Compound	Symmetry	System	Method	Remark	V/N [Å3/atom]
NiAgCu₂	P2/m	-	EAM (force field)	-	13.3
Mg₂Sc₆O	Fm3̄m	ε_biax = -2.4% in the (001) plane	BEEF-vdW	-	20.4
CoPtNiSi₃	Pmm2	-	PET-OMat-S (machine-learned potential)	doubtful: it relaxed to a cell whose proportions differ from the given one's by over 8%	13.8
Ti5ZnGa2	I4/mmm	-	PET-OMAD-S (machine-learned potential)	-	15.3